Simulation summary

* cubic SrCaScReO6 (#216): vdW-DF2 average DOS within approximately ±0.2 eV of the Fermi level 0.430 states/eV per atom, degree of spin polarisation around EF 25.76 %, maximum spin magnetic moment on a single atom 0.489 μ_B